Calculated properties

In$_3$GaSb$_4$ (space group C2), neutral native antimony interstitial (Sb$_{\mathrm{i}}$), cell size N$_{atoms}$ = 24; vdW-DF-C09 (remark: doubtful: a label or description may not fit the structure that was computed); density of states within about 0.4 eV of the Fermi energy 0.419 states/eV per atom
Ti4TaNb3Ru8 (space group R-3m), W substituting for Ti (site 1 of 2), 25% W; HSE06 hybrid DFT; density of states within about 0.4 eV of the Fermi energy 0.418 states/eV per atom
LaY$_2$In (space group I$\bar{4}$m2); vdW-DF3-opt1; density of states within about 0.4 eV of the Fermi energy 1.222 states/eV per atom
MgSc2Si2 (space group P4/mbm), Mn substituting for Sc, 1 in 12; mBEEF; density of states within about 0.4 eV of the Fermi energy 0.371 states/eV per atom; spin polarization ratio near the Fermi energy 8.72 %; total magnetic moment per cell 3.792 Bohr magnetons; maximum site-projected spin moment 4.004 Bohr magnetons